DFT results

Task: estimate the rev-vdW-DF2 result for the clean m-WO3(001) surface with an adsorbed W_2 cluster (lowest-lying isomer found, unreacted with the support) (remark: the same calculation in r2SCAN+rVV10 missed its lab check; an atom lies within the surface; rests on an intact structure that is metastable against reacting with the surface).
Answer: formation energy per metal atom (reference: bulk metal) 2.21 eV and energy released per atom on forming the adsorbed cluster from free gas-phase atoms (positive if exothermic) 6.52 eV

Q: What does rev-vdW-DF2 give for Re_4 cluster on monolayer MoS2 (lowest-lying isomer found, unreacted with the support) (remark: the same calculation in r2SCAN+rVV10 missed its lab check; rests on an intact structure that is metastable against reacting with the surface)?
A: The formation energy per metal atom (reference: bulk metal) is 3.38 eV and the energy released per atom on forming the adsorbed cluster from free gas-phase atoms (positive if exothermic) is 4.70 eV.